Simulation summary

| formula | space group | system | theory | remark | result |
|---|---|---|---|---|---|
| TiCo2Be | Fm-3m, No. 225 | +2.25% biaxial strain parallel to (110) | PBEsol | - | volume 10.8 Å³ per atom |
| ordered Hf0.6Zr0.4N | R-3m, No. 166 | -2% uniaxial strain parallel to [1-100] | r2SCAN | - | volume 11.6 Å³ per atom |
| HfZr2N3 | Cmcm, No. 63 | - | PET-OMat-S (machine-learned potential) | - | formation energy -1.82 eV per atom |
| wurtzite AlN | - | -0.75% uniaxial strain parallel to [11-20] | MACE-MPA-0+D3(BJ) (machine-learned potential) | - | energy relative to the unstrained cell 0.559 meV/atom; uniaxial stress, positive in tension -2.339 GPa |
| MgZn2S2Se | P3m1, No. 156 | - | PET-OMat-S+D3(BJ) (machine-learned potential) | - | lowest optical phonon at the zone centre (negative if imaginary) 49.78 cm⁻¹ |
| B2 YZn | Pm-3m, No. 221 | - | PBEsol | without LO-TO splitting | highest zone-center phonon frequency 148 cm⁻¹ |
| P | - | sheet, +0.8% uniaxial strain along a shortest lattice vector | PET-OMat-S (machine-learned potential) | without LO-TO splitting | highest zone-center phonon frequency 456 cm⁻¹ |
| NbN | P6_3mc, No. 186 | - | TPSS | doubtful: it includes the strain energy of another functional's geometry | energy relative to the rocksalt structure 317.1 meV/atom |